Mo6C5 in C2/m, P_C (site 2 of 3), 1-in-15 replacement
functional: GGA-PBEsol
substitution energy E_sub: 0.90 eV

NiFe in R-3m, (11-20) surface, 7.4 Å film
functional: EAM (force field)
specific surface energy: 1.85 J m-2

YTlBr4 in Cmmm, (010) surface, 20.9 Å film
functional: GGA-PBE
ionisation energy: 6.34 eV

Th2Al(1 0 1) surface in I4/mcm, t_film = 6.7 Å
functional: r2SCAN+SOC
electronic density of states near the Fermi level (within about 0.2 eV): 1.305 states/eV per atom

ScYSi2O7 in C2, neutral Si vacancy, 33-atom cell, from the pure elements
functional: r²SCAN
defect formation enthalpy ΔHf: 15.77 eV

α-NaAlO2 in R-3m, (11-20) surface, 8.6 Å film
functional: GGA-PBEsol
ionisation energy: 5.00 eV

aluminum tantalate(0 0 1) surface in C2/m, t_film = 6.2 Å
functional: PBE0@PBE
calculated band gap: 6.96 eV

HfSi2GeO8 in P-1
functional: GGA-PBE
conduction-band effective mass: 0.41 m0

ordered Si0.5Ge0.25Sn0.25 in P3m1, V_Si⁰ (next to 1 Ge and 3 Sn), 36 atoms/cell
functional: SCAN
remark: doubtful
total spin moment per cell: 0.496 μ_B
highest spin moment of any atom: 0.127 μ_B

ordered In0.75Al0.25N in P3m1, V_In⁰ (site 1 of 3), 32 atoms/cell
functional: GGA-PBE
total spin moment per cell: 2.937 μ_B

W3S4Se2 in Cm, two-dimensional crystal, N = 2 layers
functional: PBE+D3(BJ)
remark: doubtful
ionisation energy: 5.60 eV

Mg2Zn2Cd2SSe5 in P3m1
functional: PET-OMAD-S (machine-learned potential)
arithmetic mean of the Voigt and Reuss shear moduli: 16.68 GPa
polycrystalline Young's modulus (Hill): 45.34 GPa
elastic constant C11: 75.37 GPa
elastic constant C12: 43.88 GPa
elastic constant C13: 37.63 GPa
elastic constant C33: 94.75 GPa

r-BN in R3m, sheet, 2 layers
functional: rev-vdW-DF2
⟨dNN⟩: 1.450 Å
thickness between the outermost atoms: 3.300 Å
mean layer spacing: 3.300 Å

ordered W0.5Mo0.5S1.5Se0.5 in P3m1, Bi_Se (next to 3 W), x_Bi = 25%
functional: PBE+D3(BJ)
unit cell dimension a: 3.182 Å
length of lattice vector c: 24.87 Å
avg. dopant–NN distance (3 neighbors): 2.956 Å
relative change in volume per atom: 1.552 %

ordered Sb2Se0.5S0.5Te2 in Pm, two-dimensional crystal, 1-layer
functional: optB88-vdW
remark: doubtful
ionisation energy: 5.48 eV

LaSc2RuO6 in R3, P_O (3-fold site), 1-in-24 replacement
functional: PBE0+D3(BJ)-ATM
remark: doubtful
calculated largest energy gap near the Fermi level: 2.270 eV